1. LaFe<sub>2</sub>SiP (space group I4mm): r2SCAN bulk modulus 94 GPa
2. intermetallic La<sub>2</sub>CuZn<sub>2</sub> (space group C2/m): r2SCAN width of hyperbolic range 0.00 eV, mean interband ε2 from 800 to 2500 nm 50
3. lithium calcium ruthenium oxide LiCa<sub>3</sub>RuO<sub>6</sub> (space group R-3c): r2SCAN elastic constant (C11) 200 GPa, elastic constant (C12) 88.5 GPa, elastic constant (C13) 57.2 GPa, elastic constant (C33) 218 GPa, elastic constant (C44) 63.7 GPa, elastic constant (C14) -0.1 GPa
4. intermetallic PdAg<sub>4</sub>Au<sub>4</sub> (space group I4/mmm): r2SCAN resistivity times mean free path along worst axis 14.6 ×10⁻¹⁶ Ω m²